[rev-vdW-DF2] SiH(NMe2)3 adsorbed on bare NiAl(110), not dissociated, surface concentration 1.08E14 cm-2 (remark: at best metastable, as a reacted form is lower in r2SCAN+rVV10): shortest bond from adsorbate N to surface Al = 2.32 Å
[r2SCAN+rVV10] NMe3 adsorbed on bare α-Al2O3(0001), not dissociated, surface concentration 0.73E14 cm-2: shortest bond from adsorbate N to surface Al = 1.97 Å, largest C-N bond length change upon adsorption = 0.031 Å, largest C-H bond length change upon adsorption = -0.011 Å